monoclinic Ti$_2$TaHfSe$_8$ in No. 8, atomically thin sheet, 2 layers thick / r²SCAN+D3(BJ) / work function 5.2 eV
hexagonal Au$_3$V(0001) surface in No. 194, t$_{film}$ = 6.9 Å / GGA-PBEsol (remark: not the ground state) / work function 4.8 eV
cubic CoMnTiGe(110) surface in No. 216, t$_{film}$ = 4.1 Å / PBEsol+SOC (remark: doubtful) / work function 4.3 eV
rhombohedral Sn$_2$AuSb(11-20) surface in No. 160, t$_{film}$ = 6.2 Å / r²SCAN+rVV10 / work function 4.4 eV
VTe$_5$, bromine substituting for tellurium (Br$_{\mathrm{Te}}$) (6-fold site) in a sheet, substituted fraction x = 1/30 / HSE06 hybrid DFT (remark: doubtful) / work function 4.3 eV
TiTe4, (110) film, about 14 Å thick, with S for the outermost Te / vdW-DF2 / work function 5.1 eV
LaYPd2In4 in Amm2, (010) surface, 9.1 Å film / r2SCAN meta-GGA / work function 3.9 eV
orthorhombic W$_6$V$_5$Ta(001) surface in No. 71, t$_{film}$ = 13.0 Å / HSE06 hybrid DFT / work function 4.9 eV
YbPt3 in Pm-3m, (111) surface, 9.3 Å film / HSE06 hybrid DFT / work function 4.2 eV
tetragonal MnGe$_2$(101) surface in No. 140, t$_{film}$ = 13.2 Å / r2SCAN meta-GGA / work function 4.5 eV
rhombohedral niobium gallium carbide (Nb$_2$GaC) in No. 166, (11-20) facet, t$_{film}$ = 4.7 Å / r²SCAN+D3(BJ)-ATM / work function 3.6 eV
orthorhombic Ag$_3$Au$_3$Mg$_2$(100) surface in No. 71, t$_{film}$ = 9.6 Å / GGA-PBEsol / work function 4.4 eV
monoclinic In$_2$CaBa$_2$Sb$_4$(010) surface in No. 12, t$_{film}$ = 7.7 Å / rev-vdW-DF2 / work function 3.7 eV
LaRhNiP2 in P4/nmm, (100) surface, 12.2 Å film / HISS / work function 3.9 eV
BaIrO5 in P-1, (001) surface, 13.2 Å film / MS-PBEl / work function 4.5 eV
B2 RuHf(110) surface, t$_{film}$ = 9.1 Å / GGA-PBEsol / work function 4.5 eV
orthorhombic V$_3$AsN(110) surface in No. 63, t$_{film}$ = 8.8 Å / r²SCAN+D3(BJ)-ATM / work function 3.9 eV
orthorhombic Ag$_5$Pd$_6$Mg(010) surface in No. 65, t$_{film}$ = 12.0 Å / MS0 / work function 4.7 eV
orthorhombic Mo$_3$V(010) surface in No. 71, t$_{film}$ = 6.5 Å / HSE06 hybrid DFT / work function 4.8 eV
monoclinic IrCs$_4$O$_4$(010) surface in No. 12, t$_{film}$ = 10.0 Å / GGA-PBEsol / work function 2.8 eV
molybdenum(IV) oxide (MoO$_2$), slab model of the (111) surface, film thickness ~8 Å / PBEsol+SOC (remark: doubtful) / work function 4.7 eV
Cs2WBr6(111) in Fm-3m, #225, 12.2 Å slab / mBEEF / work function 4.3 eV
Ra2AuO3 in Immm, (001) surface, 13.4 Å film / GGA-PBEsol / work function 1.5 eV
ordered GaTe$_{0.25}$Se$_{0.25}$S$_{0.5}$, neutral missing gallium atom (v$_{\mathrm{Ga}}$) (next to 1 Ga, 2 S and 1 Te) in a sheet, 32-atom supercell / GGA-PBEsol / work function 5.5 eV